Q: What does BEEF-vdW give for SrNiZnGe2 in I4mm?
A: The formation enthalpy is -0.37 eV per atom.

Q: What does r²SCAN give for Pd4Al3 in Immm?
A: The formation enthalpy is -0.74 eV per atom.

Q: What does SevenNet-0+D3(BJ) (machine-learned potential) give for InGaO3 in Cmc21?
A: The formation enthalpy is -1.76 eV per atom.

Q: What does r²SCAN give for Li2InBiCl6 in R-3?
A: The formation enthalpy is -1.48 eV per atom.

Task: estimate the LDA result for ZrGaInAl in Pmmm.
Answer: formation enthalpy -0.39 eV per atom

Q: What does GGA-PBEsol give for YSc4InN6 in Pm?
A: The formation enthalpy is -1.61 eV per atom.

Q: What does rSCAN give for Sc2PdAl6 in P-3m1 (remark: doubtful: it includes the strain energy of another functional's geometry)?
A: The formation enthalpy is -0.54 eV per atom.

Task: estimate the HSE06 result for Zn2SnSeS3 in Cm.
Answer: formation enthalpy -0.69 eV per atom